monoclinic Co₆Ni₂SiGe₃ (space group Pm) / SCAN (remark: doubtful: it includes the strain energy of another functional's geometry) / mixing enthalpy with respect to Pm Co₃NiGe₂ and Pm Co₃NiSi₂: 9.432 meV atom⁻¹